| Formula | Space group | Case | Theory | Remark | Result |
|---|---|---|---|---|---|
| Co3Mn4Pd | Im-3m | - | DFT-LDA | - | total magnetic moment per atom 2.11 μB per atom |
| CdO2Sr | P3_121 | - | r2SCAN+rVV10 | - | formation enthalpy -2.04 eV atom⁻¹ |
| Ag2ZnCd | I-4m2 | on the lattice of Ag2ZnIn | DFT (r2SCAN) | - | basal-plane resistivity scaling figure of merit (ρ_0λ) 8.671 10⁻¹⁶ Ω m² |
| Cu2S3Si | Imm2 | -0.75% biaxial strain in the (010) plane | hybrid DFT (HSE06) | - | distance from Si to its farthest first-shell neighbor 2.250 Å; perpendicular strain ε_⊥ along the (010) normal 0.532 % |
| Al5PBi2Sb2 | Imm2 | - | TPSS | - | hole effective mass (harmonic mean over directions) 0.138 m_0 |
| AgHg2InSe4 | I-42m | -1% biaxial strain in the (001) plane | HISS | - | theoretical VBM–CBM gap 0.81 eV |
| antiperovskite CInTi3 | Pm-3m | - | hybrid DFT (HSE06) | - | theoretical VBM–CBM gap 0.00 eV |
| AuO3Se | P-1 | - | LDA+U | doubtful | electron effective mass 0.65 m_0 |